r2SCAN predicts that PrIrSi [No. 129] has an E_f of -1.1 eV atom⁻¹. r2SCAN+rVV10 predicts that SnSTe [No. 39] has a N(E) within ~0.2 eV of EF of 0.249 states/eV per atom. PET-OMat-S (machine-learned potential) gives TaTi2Si3C6 [P3m1] (remark: without LO-TO splitting) a top zone-centre optical mode of 776 1/cm. PET-OMat-S (machine-learned potential) predicts that Cu2ZnPbS4 [I-42m] (remark: without LO-TO splitting) has a top zone-centre optical mode of 298 1/cm. r2SCAN gives UIr₂Ge₂ [No. 139] (+2% equibiaxial strain in (001)) (remark: not the ground state; doubtful; without LO-TO splitting) a top zone-centre optical mode of 214 1/cm. r2SCAN predicts that GaAl₂As₃ [No. 156] (+3.6% (0001) biaxial strain, out-of-plane dimension fixed) has a theoretical min. direct gap of 1.004 eV. HSE06 predicts that Tl6WO12 [R-3] has a theoretical VBM–CBM gap of 1.5 eV. r2SCAN predicts that Ti₃Ru₂Ga₃ [No. 189] has an E_f of -0.5 eV atom⁻¹. r2SCAN gives BaGe3Te4 [Pm] (+0.75% biaxial strain in the (100) plane) an electron effective mass of 0.33 m₀. vdW-DF3-opt2 gives AuS [No. 14] a ΘD (elastic) of 174.1 K. r2SCAN gives Pu₂SOCl₂ [No. 115] a magnetization M of 1.7 Bohr magnetons per atom. M08-SO gives Mg₂HgCdTe₄ [No. 156] (constrained to the Mg₂HgZnTe₄ lattice) a theoretical min. direct gap of 2.940 eV and a median optical transition energy of 7.026 eV.